Simulation summary

A surface Ru atom (bonded to H, 6 Al and 4 Ru; 0.1 Å above the adsorbate-free surface's top heavy atom) beside reacted SiH(NMe2)3 (split into C6H18N3Si (on Ru) and H (on Ru)) on clean (110) surface of RuAl (surface coverage 1.00 nm⁻²) was studied in RPBE ΔSCF on r2SCAN+rVV10 geometries (remark: its lab check passed, but had no case like this; its calibration, in a metal, may not carry over; other products may be lower), where its core-level Ru 3d5/2 binding energy (from the Fermi level, calibrated to one measured line) equals 278.61 eV.
Interstitial O in α-AlF$_3$ (using elemental reference phases for the atomic chemical potentials) was studied in HSE06 (remark: a lower state may be missing; the guest may have taken a host atom's site; not checked against measurements), where its formation energy with Fermi level at valence band top (charge -2) equals 16.07 eV.
Within r2SCAN+rVV10, a free-standing (001) slab of polar orthorhombic (Pca21) ZrO$_2$ with 12 cation layers (2 adsorbed H$_2$O per face in a 27 Å² cell, negative face given 1 H⁺ taken from the positive face, polar direction c) (remark: not checked against measurements) is found to have a mean bond length of O bound to 2 cations (at the polarization's positive face) of 2.03 Å, a mean Bader charge of O bound to 2 cations (at the polarization's positive face) of -1.30 e, a mean bond length of OH bound to 2 cations (at the polarization's positive face) of 2.18 Å and a mean Bader charge of OH bound to 2 cations (at the polarization's positive face) of -0.69 e.
I atom adsorbed on the Ni/Si-terminated (111) surface of NiSi was studied in rev-vdW-DF2 (remark: this method missed its lab check on binding energies), where its harmonic free energy of adsorption at 10 Pa (200 °C) equals -1.81 eV, its harmonic free energy of adsorption at 10 Pa (300 °C) equals -1.61 eV and its harmonic free energy of adsorption at 10 Pa (400 °C) equals -1.40 eV.
Within HSE06 on r2SCAN geometries, an In atom (with a share of the trapped electrons; neighbours O at 2.14, 2.17, 2.18 and 2.23 Å; nearest metal In at 2.70 Å; 1.75 Å from the defect) at an O vacancy (charge 0; the missing O was bonded to 2 In and 1 Zn; nearest metals In at 1.8 Å, In at 1.8 Å, Zn at 2.9 Å, Zn at 3.4 Å and Ga at 3.6 Å) in InGaZnO$_4$ (amorphous) (remark: such values missed their lab check, which had only other elements; a learned potential made the glass) is found to have a quadrupole coupling C_Q of ¹¹⁵In of -168 MHz and a field-gradient asymmetry η of 0.49.
Within r2SCAN+rVV10, a free-standing (210) film of 8 cation layers cut from antipolar orthorhombic (Pbca) HfO2 (indexed on a 10.0 × 5.2 × 5.0 Å cell, bare) (remark: not checked against measurements) is found to have a mean cation Bader charge in cation layer 1 (counted from the surface, mean of both faces) of 2.57 e, a mean cation Bader charge in cation layer 2 (counted from the surface, mean of both faces) of 2.65 e, a mean cation Bader charge in cation layer 3 (counted from the surface, mean of both faces) of 2.66 e and a mean cation Bader charge in cation layer 4 (counted from the surface, mean of both faces) of 2.66 e.
wurtzite-structure ZnO with 33.3% of its cation sites occupied by Mg (film orientation (0001), -2% biaxial strain, single quasi-random Zn$_{32}$Mg$_{16}$O$_{48}$ supercell, mono-domain) was studied in PBEsol (remark: the same calculation in r2SCAN+rVV10 missed its lab check), where its piezoelectric constant d33,f of a clamped film (along its normal) equals 4.71 pm/V.
An In atom (neighbours O at 2.12, 2.13, 2.15, 2.22 and 2.26 Å; H at 1.83 Å; nearest metal Ga at 3.06 Å; 1.83 Å from the defect) at interstitial H (charge -1; as H on metal; nearest metals In at 1.8 Å, Ga at 2.3 Å, Ga at 2.9 Å, In at 3.0 Å and Ga at 3.2 Å) in amorphous In-Ga oxide (In:Ga = 1:1) was studied in LAK ΔSCF on r2SCAN geometries (remark: not checked against measurements; a learned potential made the glass; usually not the lowest form at this charge; without the cell's charged background, about 0.2 eV higher per unit of positive charge), where its core-level In 3d binding-energy shift (relative to its element's mean in the defect-free film) equals -0.80 eV.
Within rev-vdW-DF2, the reaction Ru(C2H4)Cp(CO)2* → RuCp(CO)2* + C2H4* on Ru(10-11) (remark: this method missed its lab check; a ligand is bound by another atom than usual; DFT didn't follow the whole path) is found to have an activation barrier from the adsorbed reactant of 0.59 eV.
Within r2SCAN on HSE06 geometries, N on Al's site in wurtzite AlN [P63mc] (charge +1, spin 1/2, about Cs symmetry, nucleus: Al with 4 N at 1.86 to 2.09 Å, 3.09 Å from the atom with the most spin, mean of 2 alike) (remark: the isotropic part lacks core polarization) is found to have an isotropic ²⁷Al hyperfine coupling a of 3.48 MHz and an axial ²⁷Al hyperfine coupling b (A∥ = a + 2b) of 0.95 MHz.
the aqueous cleavage of the Si-N bond of Si(NH2)2(OH)-NHSiH3 (a cluster model of silicon nitride) by water (helped by ethylenediamine) (3 further explicit waters, etchant at 1 mol/L, associative path) was studied in PBE0-D3(BJ)/SMD//B3LYP-D4 (remark: this method missed its lab check), where its Gibbs energy of the third intermediate relative to the separated reactants (adduct, 25 °C) equals 15.1 kJ/mol, its Gibbs energy of the fourth transition state relative to the separated reactants (Si-N breaks, 25 °C) equals 28.7 kJ/mol and its Gibbs energy of the product complex relative to the separated reactants (25 °C) equals -23.4 kJ/mol.
Within r²SCAN, an O vacancy with two H inside, in amorphous GaZnO (cation ratio Ga:Zn = 1:2) (remark: a learned potential made the glass; not checked against measurements) is found to have a standard deviation over sites of the lowest single-hop barrier (charge 0, H moves among the metals) of 0.24 eV, a standard deviation over sites of the lowest single-hop barrier (charge 0, from two H on metals to one H on metal and a hydroxyl) of 0.33 eV and a standard deviation over sites of the lowest single-hop barrier (charge 0, from two H on metals to H2) of 0.40 eV.
An inhibitor layer of butylphosphonic acid (bound by BuPO3H2 → PC4H10O3* + ½ H2) on bare W(110) (1.48 nm² cell) was studied in RPBE//r2SCAN+rVV10 (remark: r2SCAN+rVV10 missed its lab check on layers' densities and losses; its electronic state is in doubt), where its reaction energy per added molecule (from 4.7 to 5.4 per nm²) equals 0.96 eV and its reaction energy per added molecule (from 5.4 to 6.1 per nm²) equals 4.04 eV.
Within CCSD(T)//ωB97X-D3(BJ), the gas-phase dissociative ionization e⁻ + GeCl2(NCMe) → GeCl2 + MeCN⁺ + 2 e⁻ (NCMe: acetonitrile) (remark: not checked against measurements) is found to have a thermochemical threshold energy at 0 K of 12.59 eV.
the F-for-O substitution in amorphous In-Ga oxide with 2 In to every 1 Ga (O site, original bond lengths 1.84 Å (Ga), 2.11 Å (In), 2.20 Å (In), Fermi energy at the CBM, relative to ½F$_2$ and ½O$_2$) was studied in r²SCAN (remark: a learned potential made the glass; not checked against measurements; one site in one model), where its formation energy (charge +1) equals -1.17 eV and its formation energy (charge -1) equals 1.12 eV.
Within ωB97M-V//ωB97X-D3(BJ), the gas-phase dissociation Ir(MeCp)⁻ → Ir + MeCp⁻ (remark: not checked against measurements; includes a large, rough spin-orbit shift) is found to have a dissociation energy at 0 K of 2.30 eV.
Within LAK on r2SCAN geometries, an O atom (bonded to 3 In and 1 Zn; 3.89 Å from the defect) at interstitial H (charge +1; as a hydroxyl; nearest metals Zn at 2.2 Å, In at 2.5 Å, In at 2.6 Å, In at 2.7 Å and In at 2.9 Å) in amorphous phase of In-Ga-Zn-O with 10:1:1 cation stoichiometry (remark: such values missed their lab check; a learned potential made the glass) is found to have a quadrupole coupling C_Q of ¹⁷O of 2.78 MHz.
An O atom (bonded to 3 Ga; 3.63 Å from the defect) at an O vacancy holding one H (charge -1; as H on metal; the missing O was bonded to 3 Ga; nearest metals Ga at 1.8 Å, Ga at 1.9 Å, Ga at 2.4 Å, Ga at 3.3 Å and Ga at 3.6 Å) in Ga$_2$O$_3$ (amorphous) was studied in LAK on r2SCAN geometries (remark: such values missed their lab check; a learned potential made the glass; metals trap two of the electrons, and in HSE06 such forms are almost never as stable as charge +1), where its quadrupole coupling C_Q of ¹⁷O equals 6.73 MHz.
Interstitial Au in 4H-SiC [P63mc] (with the pure elements as reservoirs) was studied in rev-vdW-DF2 with HSE06 band edges (remark: a lower state may be missing; not checked against measurements), where its formation energy with Fermi level in mid gap equals 9.85 eV and its most stable charge with Fermi level in mid gap equals 1 e.
Within detailed balance with unit sticking on optB88-vdW//rev-vdW-DF2, the Si-terminated MoSi$_2$(10$\bar{1}$1) slab (hexagonal bulk structure) with CH$_2$CHCCH adsorbed (remark: the same calculation in rev-vdW-DF2 missed its lab check on binding energies) is found to have a log10 of the desorption rate constant in s⁻¹ (200 °C) of -15.5, a log10 of the desorption rate constant in s⁻¹ (300 °C) of -9.3 and a log10 of the desorption rate constant in s⁻¹ (400 °C) of -4.9.
the gas-phase dissociative ionization e⁻ + tBuF → CH3CFCH3⁺ + CH3 + 2 e⁻ (parent molecule: tert-butyl fluoride) was studied in r2SCAN-D4//ωB97X-D3(BJ), where its thermochemical threshold energy at 0 K equals 10.54 eV.
SrGa2H2 [P-3m1] (r2SCAN structure) was studied in PBEsol, where its product ρλ of resistivity and mean free path (constant mean free path, along a) equals 105 ×10⁻¹⁶ Ω m², its product ρλ of resistivity and mean free path (constant mean free path, along c) equals 126 ×10⁻¹⁶ Ω m² and its product ρλ of resistivity and mean free path (constant mean free path, from the conductivity's mean over directions) equals 112 ×10⁻¹⁶ Ω m².
Within PBEsol at r2SCAN's lattice, N on Si's site next to N on Si's site in diamond cubic Si [Fd-3m] (charge 0, D3d symmetry, local vibrational mode: the 2nd highest of 2, shared by the defect's N and N, 2-fold degenerate) is found to have a harmonic wavenumber (64-site cell, one k-point) of 669 cm-1.
gaseous Ta(SH)2⁻ (triplet, anion of: bis(sulfanyl)tantalum) was studied in ωB97X-D3(BJ) (remark: a ground state's spin is unsure), where its Hirshfeld charge on the Ta atom equals -0.32 e, its Hirshfeld charge on each sulfanyl ligand equals -0.34 e, its Hirshfeld spin population on the Ta atom equals 1.95 and its Hirshfeld spin population on each sulfanyl ligand equals 0.03.